| formula | space group | method | result |
|---|---|---|---|
| RhIr₃ | Pm-3m | r2SCAN | N(E_F) including spin-orbit coupling 0.94 per eV per atom; cohesive energy E_c including the spin-orbit interaction 6.13 eV per atom |
| SrLaAu₂ | Amm2 | r2SCAN | N(E_F) including spin-orbit coupling 0.66 per eV per atom |
| LiAu₄Al | C2/m | r2SCAN | N(E_F) including spin-orbit coupling 0.25 per eV per atom |
| Pd₂BiSb | P-6m2 | r2SCAN | N(E_F) including spin-orbit coupling 0.45 per eV per atom |
| CaZnSb2 | I4/mmm | r2SCAN+rVV10 | N(E_F) including spin-orbit coupling 0.13 per eV per atom |
| Hf₂FeAg | P4/mmm | r2SCAN | N(E_F) including spin-orbit coupling 0.69 per eV per atom |
| CaAg₂Sn | Fm-3m | r2SCAN | N(E_F) including spin-orbit coupling 0.21 per eV per atom |
| Zr₃NiIr₂GaAl₂ | Amm2 | r2SCAN | N(E_F) including spin-orbit coupling 0.41 per eV per atom |